DFT results

| Formula | System | Functional | Remark | Result |
|---|---|---|---|---|
| single gas-phase pair of neutral Pd and Pt atoms | lowest-energy electronic solution found, head-on encounter, energy as ECM | scalar-relativistic r²SCAN | not checked against measurements | minimum interatomic separation R_min in a collision at 300 eV 0.973 Å; minimum interatomic separation R_min in a collision at 1000 eV 0.740 Å; minimum interatomic separation R_min in a collision at 3000 eV 0.545 Å |
| an isolated pair of neutral Cs and W atoms | lowest electronic state found, head-on collision, by centre-of-mass energy | scalar-relativistic MP2 | not checked against measurements | minimum interatomic separation R_min in a collision at 300 eV 1.018 Å |
| single gas-phase pair of neutral Cl and Ba atoms | lowest-energy electronic solution found, head-on encounter, energy as ECM | scalar-relativistic MP2 | not checked against measurements | minimum interatomic separation R_min in a collision at 1 eV 1.961 Å; minimum interatomic separation R_min in a collision at 3 eV 1.885 Å; minimum interatomic separation R_min in a collision at 10 eV 1.711 Å; minimum interatomic separation R_min in a collision at 30 eV 1.467 Å; minimum interatomic separation R_min in a collision at 100 eV 1.156 Å; minimum interatomic separation R_min in a collision at 300 eV 0.861 Å |
| single gas-phase pair of neutral C and W atoms | lowest-energy electronic solution found, head-on encounter, energy as ECM | scalar-relativistic Hartree-Fock | not checked against measurements | minimum interatomic separation R_min in a collision at 300 eV 0.642 Å; minimum interatomic separation R_min in a collision at 1000 eV 0.4394 Å; minimum interatomic separation R_min in a collision at 3000 eV 0.2917 Å |